First-principles data

## adsorbate-free Mo(110), surface Mo atom (bonded to 10 Mo, and to C and O of the adsorbate; 0.1 Å above the adsorbate-free surface's top heavy atom; one of 3 alike) beside the adsorbed product of the step Co(C5H5)(CO)* → Co(C5H5)* + CO* (earlier: CoCp(CO)2 dissociates at its bond to CO), coverage 0.89 per nm²
r2SCAN+rVV10 results
remark: the product may have lower forms
lower end of the Mo–Mo bond-length range: 2.64 Å
maximum Mo–Mo bond length: 3.24 Å
Mo–C bond length to the adsorbate: 2.33 Å
Mo–O bond length to the adsorbate: 2.38 Å